Simulation summary

According to HSE06, as a correction to r²SCAN+rVV10, a chalcopyrite magnesium germanium arsenide(110) slab has a HSE06 ionization potential of 5.35 eV and an E_vac − E_CBM (HSE06, most stable face) of 3.57 eV.
At the r²SCAN+rVV10 level, NdCu4Ag (F-43m) (remark: 4f moments left out) shows a magnetization M of 0.00 μB per atom.
According to RPBE, an YTh5(131) slab (Cmmm) has an adsorption energy of intact CO2 (RPBE) of -2.01 eV.
At the r²SCAN0 level, Ba8Zr7WO24 (Pm-3m) shows a magnetization M of 0.00 μB per atom.
At the r2SCAN level, Ba7PbGa32O56 (C2) shows a density ρ of 4.98 g/cm³, an E_hull (compound itself excluded from the hull) of 25 meV per atom and a cohesive energy E_c of 5.03 eV per atom.
According to HSE06+D3, MgPSe2S (C2/m) has an average volume per atom of 21.7 Å^3/atom.
At the HSE06 level, P4S7 (P21/c) shows a calculated min. direct gap of 3.46 eV.
At the r2SCAN level, interstitial O in Hf2CN (R-3m) shows an E_b of one added O atom of 0.73 eV, a relaxation volume Ω_rel of an interstitial oxygen atom of 11.9 Å³ and a change in total magnetic moment of the cell on adding one O atom of 0.00 μ_B.
At the HSE06 level, RhPS (P213) shows a calculated min. direct gap of 2.46 eV and a calculated fundamental gap including spin–orbit effects of 2.21 eV.
At the vdW-DF-cx level, TlAsO2 (Cc) shows a calculated bandgap energy of 2.27 eV.
At the r²SCAN+U level, a CuMnVO4(010) slab (Cmcm) shows a H adsorption energy at an anion site of 0.22 eV.
At the r²SCAN, quasi-harmonic to first order level, Ca8Y7Bi8GaSe32 (Cm) shows a r2SCAN-calculated average linear thermal expansivity at T = 300 K of 12.2 ×10⁻⁶ K⁻¹, an average linear thermal expansion coefficient from 300 to 1000 K calculated with r2SCAN of 12.6 ×10⁻⁶ K⁻¹, a r2SCAN Grüneisen parameter γ at 300 K of 1.00 and a (∂P/∂T)_V at 300 K (r2SCAN) of 1.38 MPa/K.
At the r²SCAN with spin-orbit coupling level, BeCdSi2As4 (I-4) shows a r²SCAN band gap including spin–orbit coupling of 1.34 eV.
According to r²SCAN+rVV10, K2NaInAs2 (Ibam) has a magnetization M of 0.00 μB per atom.
At the r²SCANh level, Mg7GaV8O16 (P-1) shows a density ρ of 4.83 g/cm³ and an E_hull (compound itself excluded from the hull) of 105 meV per atom.
At the r2SCAN level, Pd7Se2 (P21/c) shows an elongation of the equilibrium crystal shape of 1.01, a flatness of the crystal's equilibrium form of 1.051, a relative area of the most exposed facet family in the Wulff construction of 19 %, a weighted surface energy of the Wulff shape of 0.98 J m-2, a 5 nm particle formation energy of -0.053 eV per atom and a sphericity of the equilibrium crystal shape of 0.95.
According to r²SCAN+rVV10, Y4SnN3 (P63/mmc) has a compression modulus of 129 GPa.
According to the study of adsorption in HSE06 (starting from r²SCAN's structures), a CaTi(BO3)2(01-12) slab (R-3) has an adsorption energy E_ads of OH calculated with the HSE06 hybrid functional of 2.36 eV.
According to HSE06, AlTi2O5 (Cmcm) has a calculated bandgap energy of 0.39 eV.
At the r2SCAN level, a CdAlAsTe(11-20) slab (R3m) shows an ionisation energy of 5.31 eV.
According to r2SCAN, LaCoSbO (P4/nmm) has a density ρ of 7.14 g/cm³, an E_hull (compound itself excluded from the hull) of 89 meV per atom, a cohesive energy E_c of 5.30 eV per atom and a DOS(E_F) of 0.31 per eV per atom.
According to r2SCAN, Ag6InSb (Pmm2) has an energy of adsorption of H2O (r²SCAN meta-GGA) of -0.34 eV, an energy of adsorption of NH3 (r²SCAN meta-GGA) of -0.57 eV and a r²SCAN relative adsorption energy ΔΔE_ads(H2O − NH3) of 0.226 eV.
At the r2SCAN level, Bi3NbO7 (C2221) shows a self-trapped hole (STH) level above E_v of 1.26 eV and a hole self-trapping energy of 0.50 eV.
Experimentally, CaZrO3 (Pnma) has a static permittivity of 28 (perovskite, ceramic). According to r2SCAN, orthorhombic calcium zirconate has a static dielectric constant of 37.6.